DFT results

PtSi growth on Si-terminated PtSi(011) (unit cell with b < a < c) by thermal ALD with sequential pulses of Pt(acac)2 and Si3H8, doses: 10 Pa for 2 s then 100 Pa for 10 s, with 5 s purges, acac: acetylacetonate; a mean-field microkinetic model on rev-vdW-DF2 (worse than guessing on published processes) (remark: this model missed its lab check; the model has no sink for the precursor's carbon, so any that stays limits growth; saturation is unsure, as dense layers rebuild the surface; no growth of PtSi, with solid SiO2 favoured; that may be false, as this functional puts deposition too far uphill); net per-cycle Pt growth at 100 °C: 0.00 atoms/nm²; net per-cycle Si growth at 100 °C: 0.00 atoms/nm²; net per-cycle Pt growth at 200 °C: 0.00 atoms/nm²; net per-cycle Si growth at 200 °C: 0.00 atoms/nm²; net per-cycle Pt growth at 300 °C: 0.00 atoms/nm²; net per-cycle Si growth at 300 °C: 0.00 atoms/nm²